DFT results

| Formula | Space group | Case | Method | Result |
|---|---|---|---|---|
| Fe2PF | R-3m | keeping the Co2PF lattice | DFT (PBEsol) | ⟨dNN⟩ 2.231 Å; average distance from the Fe site to its 6 nearest neighbors 2.243 Å |
| BaPbSn2O6 | P4/mmm | +1% [100] uniaxial strain, lateral dimensions fixed | DFT (PBEsol) | ⟨dNN⟩ 2.222 Å; minimum first-shell coordination distance d_min of Sn 2.029 Å; largest Sn–ligand distance in the first coordination shell 2.074 Å |
| CdCl2 | - | 2D sheet, uniaxial ΔL/L0 = +1% along the in-plane direction orthogonal to a shortest lattice vector | DFT (PBEsol) | ⟨dNN⟩ 2.621 Å; vertical distance between the top and bottom atoms 2.854 Å; minimum first-shell coordination distance d_min of Cl 2.621 Å; largest Cl–ligand distance in the first coordination shell 2.636 Å; in-plane strain perpendicular to the loading direction -0.334 % |
| BaHg2Si2Se7 | Pc | +3% (001) biaxial strain, out-of-plane dimension fixed | DFT (PBEsol) | ⟨dNN⟩ 2.426 Å; minimum first-shell coordination distance d_min of Hg 2.513 Å; largest Hg–ligand distance in the first coordination shell 2.707 Å |
| CuBiOTe | P4/nmm | +1% (001) biaxial strain, out-of-plane dimension fixed | DFT (r2SCAN) | ⟨dNN⟩ 2.511 Å; minimum first-shell coordination distance d_min of Bi 2.365 Å; largest Bi–ligand distance in the first coordination shell 2.365 Å |
| Sc2GaAlO6 | P-6m2 | +2.4% uniaxial strain along [11-20], other dimensions held | DFT (PBEsol) | ⟨dNN⟩ 1.947 Å; minimum first-shell coordination distance d_min of Al 1.861 Å; largest Al–ligand distance in the first coordination shell 1.906 Å |
| MgGeP2 | I-42d | on the lattice of MgSiP2 | DFT (PBE) | ⟨dNN⟩ 2.358 Å; average distance from the Ge site to its 4 nearest neighbors 2.311 Å |
| ordered W0.5Mo0.5S2 | - | 2D sheet, isotropic in-plane strain of -0.5% | DFT (r2SCAN) | ⟨dNN⟩ 2.402 Å; vertical distance between the top and bottom atoms 3.127 Å; minimum first-shell coordination distance d_min of W 2.398 Å; largest W–ligand distance in the first coordination shell 2.408 Å |
| NaAlTe2 | Amm2 | keeping the AgAlTe2 lattice | PBE+D3(BJ) | ⟨dNN⟩ 2.755 Å; average distance from the Na site to its 5 nearest neighbors 2.855 Å |
| WHf3O8 | P2/m | on the lattice of WRu3O8 | DFT (r2SCAN) | ⟨dNN⟩ 1.989 Å; average distance from the Hf site to its 6 nearest neighbors 2.010 Å |
| CuZnO2 | P3m1 | [1-100], [0001] shear strain component = +3.38% | DFT (r2SCAN) | ⟨dNN⟩ 1.943 Å; minimum first-shell coordination distance d_min of Zn 1.941 Å; largest Zn–ligand distance in the first coordination shell 2.008 Å |
| VNbCN | R3m | keeping the TaNbCN lattice | DFT (PBEsol) | ⟨dNN⟩ 2.157 Å; average distance from the V site to its 6 nearest neighbors 2.196 Å |
| TlInS2-III | - | +2% (11-20) biaxial strain, out-of-plane dimension fixed | DFT (PBEsol) | ⟨dNN⟩ 2.784 Å; minimum first-shell coordination distance d_min of In 2.647 Å; largest In–ligand distance in the first coordination shell 2.677 Å |
| RbCdF3 | Pm-3m | keeping the RbMnF3 lattice | DFT (PBEsol) | ⟨dNN⟩ 2.278 Å; average distance from the Cd site to its 6 nearest neighbors 2.104 Å |
| Al3Ni2 | R-3m | +3% (11-20) biaxial strain, out-of-plane dimension fixed | DFT (PBEsol) | ⟨dNN⟩ 2.502 Å; minimum first-shell coordination distance d_min of Al 2.441 Å; largest Al–ligand distance in the first coordination shell 2.966 Å |
| MnSnCl6 | R3 | +3% biaxial strain in the (0001) plane, other dimensions held | rev-vdW-DF2 | ⟨dNN⟩ 2.493 Å; minimum first-shell coordination distance d_min of Cl 2.486 Å; largest Cl–ligand distance in the first coordination shell 2.549 Å |